N3≡Ga• dangling bond near the Si3N4/Al0.25Ga0.75N polar-face interfaces, 0.6 Å into the Al0.25Ga0.75N from interface 1, the metal face, (0001), of Al0.25Ga0.75N against Si3N4, total charge 0, reaction: Ga• + HF → Ga-F + H; LC-ωPBE (remark: one path at one site in one model; a carrier stays in the bands, so the reacting atoms have another charge; not checked against measurements); ΔE of reaction, isolated reactants to isolated products: -0.44 eV
aqueous species WOCl(OH)4²⁻, octahedral, S = 1/2; ωB97M-V/SMD//B3LYP-D4 with no outer waters; W IAO atomic charge: 1.82 e; IAO charge on the Cl ligand: -0.68 e; mean partial charge per coordinated hydroxide in the intrinsic atomic orbital basis: -0.58 e; oxo ligand charge (IAO): -0.81 e; most positive IAO partial charge among the hydrogen atoms: 0.382 e; atomic spin population of tungsten: 0.95
single Sb adatom at an A step (with a square microfacet) of Os(0001); RPBE (remark: the same calculation in r2SCAN+rVV10 missed its lab check on barriers); energy barrier for adatom hops across the upper terrace: 0.214 eV; energy barrier for hops parallel to the step, at its lower edge: 0.659 eV; step-down diffusion barrier via the hopping mechanism, relative to the upper-edge site: 0.133 eV; step-edge (Ehrlich–Schwoebel) barrier for interlayer hopping, descent saddle minus terrace saddle: -0.161 eV
germanium adatom on free-standing monolayer hexagonal BN; hybrid DFT (HSE06) (remark: such values missed their lab check); (2+/+) charge transition level above the VBM: -1.31 eV; ε(+2/+1) − E_vac: -7.87 eV; (+/0) charge transition level above the VBM: 1.22 eV; ε(+1/0) − E_vac: -5.35 eV; (0/−) charge transition level above the VBM: 4.97 eV; ε(0/-1) − E_vac: -1.60 eV
amorphous Ni36Al54C10 (a-Ni36Al54C10), liquid-quenched; LDA on PBEsol geometries (remark: some light atoms bonded to each other; not fully relaxed; a learned potential made the glass); density of states at the Fermi energy N(E_F): 0.34 states/(eV atom)
Mg+Ge co-substituted AlN in the zinc blende structure (cation site fractions: Mg 12.5%, Ge 12.5%), fully relaxed Al36Mg6Ge6N48 supercell, one special quasi-random structure; r2SCAN+rVV10; ECN(N): 3.9; average first-shell bond length of N: 1.900 Å
(101) α-cristobalite SiO2 bearing 4.9 NH2 groups per nm², etch step (*O)3SiF + H2O(g) → (*O)2SiF(OH) + *OH (H2O breaking the Si-O back bond), periodic slab with a lateral area of 1.63 nm²; r2SCAN+rVV10 (remark: the surface is metastable, as it has a lower form); change in outward dipole moment per cell from the initial surface to the adsorbed products: 0.05 e Å
gaseous As(SiH3), name: (silyl)arsenic; binary-encounter-Bethe (BEB) theory on Hartree-Fock orbitals with an ωB97M-V threshold (remark: this method missed its lab check); maximum total electron-impact ionization cross section: 8.89 Å²
amorphous Ga-Zn oxide (Ga:Zn = 2:1), Ga atom (bonded to 5 O; 2.40 Å from the defect) at interstitial H (charge +1; as a hydroxyl; nearest metals Ga at 2.4 Å, Ga at 2.4 Å, Ga at 2.6 Å, Ga at 2.9 Å and Ga at 2.9 Å); HSE06 on r2SCAN geometries (remark: such values missed their lab check; a learned potential made the glass; includes a lasting rearrangement of the glass); C_Q(⁷¹Ga): 15.5 MHz
clean GaN(10-10), reaction NH2N(CH3)2(g) → NH2* + N(CH3)2* (dissociative adsorption; NH2 goes to the N atom and N(CH3)2 to the Ga atom) at two top atoms that face each other across a trough (bare Ga and bare N), 1.32 nm² cell; r2SCAN+rVV10 (remark: not checked against measurements); adsorption energy of the reactant before it reacts (negative values mean binding): -2.32 eV; energy of reaction, from isolated reactants to product: -1.59 eV
amorphous 10:1:1 indium-gallium-zinc oxide, O atom (bonded to 3 In at 1.97 to 2.20 Å), defect-free, melt-quenched sample 5; HSE06 on r2SCAN geometries (remark: such values missed their lab check; a learned potential made the glass); ¹⁷O C_Q: 3.90 MHz
amorphous In-Ga mixed oxide with a molar In-to-Ga ratio of 1:1, O atom (bonded to 1 In and 2 Ga; 3.60 Å from the defect) at interstitial H (charge -1; as a hydroxyl; nearest metals In at 2.4 Å, Ga at 2.6 Å, In at 2.8 Å, Ga at 3.1 Å and Ga at 3.3 Å); HSE06 on r2SCAN geometries (remark: such values missed their lab check; a learned potential made the glass; metals trap two of the electrons, and in HSE06 such forms are almost never as stable as charge +1); ¹⁷O C_Q: -6.28 MHz
GaAs (#216), ordered Bi-for-As substitution (1 per 8 As sites), F-43m Ga8As7Bi cell, zero net charge, (111)[11-2] shear deformation with all other strains free to relax; DFT (r2SCAN); ΔV/V_0 at shear strain γ = 1.4%: 0.0 %; ΔV/V_0 at shear strain γ = 3.5%: 0.0 %; ΔV/V_0 at shear strain γ = 7%: 0.0 %; ΔV/V_0 at shear strain γ = 10.5%: -0.1 %; ΔV/V_0 at shear strain γ = 14%: -0.3 %; ΔV/V_0 at shear strain γ = 17.5%: -0.5 %
ordered Ga0.25Al0.75P (#215), ruthenium interstitial, ordered alloy; r2SCAN with HSE06 band edges (remark: a lower state may be missing; less sure for a partly filled d or f shell); (2+/+) charge transition level above the VBM: 0.81 eV; (2+/+) charge transition level below the CBM: 1.50 eV; (+/0) charge transition level above the VBM: 1.31 eV; (+/0) charge transition level below the CBM: 1.00 eV
c-In2O3, technetium substitutional on indium, 6-fold O-coordinated In site, mean distance 2.19 Å, total magnetic moment 1 μB for q = +3 and 2 μB for q = +2; DFT (r2SCAN) (remark: the host also self-traps holes; such barriers missed their lab check, and real ones can be far lower); hole capture barrier E_b (classical, CCD, initial charge state q = +2): 0.09 eV; E_b (Marcus), hole capture, q = +2: 0.09 eV
TiSi2 (#63), Sc impurity, chemical potentials bounded by the elemental phases or spontaneous vacancy formation, competing compounds not considered; DFT (r2SCAN) (remark: this method missed its lab check; this route is in doubt); Ti-rich equilibrium activation enthalpy of diffusion via V_Ti, with its most stable site as the zero of energy: 7.96 eV; equilibrium activation energy for diffusion by the Ti vacancy mechanism, relative to its most stable site (Si-rich limit): 6.51 eV
the gas-phase dissociation MnCp(CO)(NH3) → MnCp(CO) + NH3; PBE0-D3(BJ)//ωB97X-D3(BJ) (remark: not checked against measurements; a ground state's spin is unsure); bond dissociation energy (BDE) at 0 K: 0.44 eV
subsurface B interstitial in Ru(10-10), most stable subsurface site within 2.15 Å of the surface, 1.4 B per nm²; rev-vdW-DF2 (remark: a host atom moved far off its site); Δz of B from the topmost clean-surface atoms (positive outward): -0.57 Å; distance from the boron atom to its nearest ruthenium neighbor: 1.97 Å; net charge on boron (Bader partitioning): 0.16 e
the aqueous cleavage of the Si-O bond of Si(OSiH3)3-OSiH3 (a cluster model of SiO2) by OH⁻ with N(CH3)4⁺, 3 further explicit waters, etchant at 1 mol/L, its parts already together, associative path; ωB97M-V/C-PCM//B3LYP-D4 (remark: this method missed its lab check; the change with temperature is unreliable); log10 of the Eyring rate constant per bond (s⁻¹) at 80 °C and 1 M preassociated etchant: 3.7
Ti2AlC (#194), cadmium substitutional on aluminum; PBEsol on r2SCAN geometries (remark: not checked against measurements); defect formation energy of dissolved Cd, chemical potentials fixed by bulk Cd and bulk Al: 0.83 eV
NiCl2* + Al* → AlCl* + NiCl* on Al-terminated Ni2Al3(10-11); RPBE//rev-vdW-DF2 (remark: this method puts whole depositions too far uphill); ΔE_rxn (species adsorbed separately): -0.17 eV
orthorhombic (Pca2_1) HfO2(111) ferroelectric capacitor with Ru(0001) electrodes at zero bias, 6 cation planes thick, hcp Ru strained to fit the film, abrupt single-domain model, polarization counted from cubic fluorite, with 1 O added for each outermost cation at its top interface, at the top electrode; TASK on r2SCAN+rVV10 geometries (remark: the same calculation in r2SCAN+rVV10 missed its lab check; includes any change in the interface's bonding); n-type Schottky barrier for P away from the electrode relative to P toward it: -0.02 eV
amorphous 2:1:3 indium-gallium-zinc oxide, O atom (bonded to 1 Ga and 3 Zn; 2.81 Å from the defect) at interstitial H (charge +1; as a hydroxyl; nearest metals Ga at 2.4 Å, Zn at 2.6 Å, Zn at 2.7 Å, In at 2.7 Å and Ga at 3.0 Å); DFT (r2SCAN) (remark: such values missed their lab check; a learned potential made the glass); ¹⁷O C_Q: -3.54 MHz; EFG asymmetry parameter η: 0.42
substitutional Nb on the Rh site 3.3 Å below the Si-terminated (011) surface of MnP-type RhSi, indexed with b < a < c; rev-vdW-DF2 (remark: this method missed its lab check on pure metals); Nb-for-Rh substitution energy vs. solid niobium and rhodium: 1.66 eV